At the HISS level, oxygen vacancy (V_O) close to the interface between amorphous HfO2 and amorphous In2O3 (2.0 Å into the a-HfO2 from interface 1) (remark: one site in one model; one charge is only metastable; includes a wider rearrangement of the stack; a lower structure may be missing; the same calculation in HSE06 missed its lab check) shows a thermodynamic charge-state transition energy (+2/0) measured from the valence band top of amorphous In2O3 of 4.00 eV.